We ran GGA-PBE on tetragonal Sr2MoRuO6 (100) in I4/m, No. 87 (11.2 Å thick) and found that its mean distance to the nearest neighbour is 2.036 Å, its distance between the film's outermost nuclei is 10.81 Å and its shortest distance between two atoms is 1.798 Å.
We ran DFT-LDA on monoclinic Co3NiSi2 (010) in P21/m, No. 11 (7.3 Å thick) and found that its mean distance to the nearest neighbour is 2.256 Å, its distance between the film's outermost nuclei is 5.637 Å and its shortest distance between two atoms is 2.229 Å.
When a neutral V_Mg center (next to 1 Se and 3 Te) in trigonal Mg3SSeTe in P3m1, No. 156 (supercell of 54 atoms) is calculated with WC (remark: doubtful), the net spin moment of the cell is 0.500 μB and the largest spin moment on one atom is 0.121 μB.
When tetragonal HfSiO4 in I41md, No. 109 is calculated with r²SCAN, the hole mass (harmonic mean over directions) is 1.727 m_e.